- product complex of the gas-phase abstraction Ru(C2H5)Cp(CO)2 + O → Ru(CH3CH)Cp(CO)2 + OH, triplet state: ωB97X-D3(BJ) S − S(separated reactants) at 298 K and 1 bar -101.7 J/(mol K), total Hirshfeld charge of the reactant 1 fragment 0.21 e, sum of atomic spin populations over the first reactant 1.01
- reactant complex of the gas-phase insertion Ti(CH3)2Cp2 + SiH2 → Ti(SiH2CH3)(CH3)Cp2, singlet state: ωB97X-D3(BJ) S − S(separated reactants) at 298 K and 1 bar -147.0 J/(mol K), H–Si distance for the extra bond between the two reactants 1.98 angstrom, MBO(H–Si) for the additional bond between reactants 1 and 2 0.17, total Hirshfeld charge of the reactant 1 fragment 0.26 e
- prereaction complex for gas-phase formation of Al(CH$_3$CH$_2$O)(CH$_3$)$_2$ and H$_2$ from AlH(CH$_3$)$_2$ and CH$_3$CH$_2$OH by protonolysis, singlet state: ωB97X-D3(BJ) S − S(separated reactants) at 298 K and 1 bar -167.0 J/(mol K), total Hirshfeld charge of the reactant 1 fragment -0.31 e
- intermediate complex in the ligand exchange MoI$_4$ + Zn(C$_2$H$_5$)$_2$ → Mo(C$_2$H$_5$)I$_3$ + Zn(C$_2$H$_5$)I in the gas phase, triplet, with both the old and the new bonds, off the path: ωB97X-D3(BJ) S − S(separated reactants) at 298 K and 1 bar -176.0 J/(mol K), Mo–Zn distance for the extra bond between the two reactants 2.75 angstrom, MBO(Mo–Zn) for the additional bond between reactants 1 and 2 0.16, I–Zn distance for the extra bond between the two reactants 2.83 angstrom, MBO(I–Zn) for the additional bond between reactants 1 and 2 0.20, total Hirshfeld charge of the reactant 1 fragment 0.02 e
- prereaction complex for gas-phase formation of Ir(CH$_3$S)F$_5$ and HF from IrF$_6$ and CH$_3$SH by protonolysis, multiplicity = 4: ωB97X-D3(BJ) S − S(separated reactants) at 298 K and 1 bar -124.8 J/(mol K), F–S distance for the extra bond between the two reactants 2.35 angstrom, MBO(F–S) for the additional bond between reactants 1 and 2 0.20, total Hirshfeld charge of the reactant 1 fragment -0.55 e, sum of atomic spin populations over the first reactant 2.14
- encounter complex in the gas-phase protolytic reaction of WBr₅ with CH₃SH yielding W(CH₃S)Br₄ and HBr, spin doublet: ωB97X-D3(BJ) S − S(separated reactants) at 298 K and 1 bar -171.0 J/(mol K), total Hirshfeld charge of the reactant 1 fragment -0.26 e, sum of atomic spin populations over the first reactant 1.00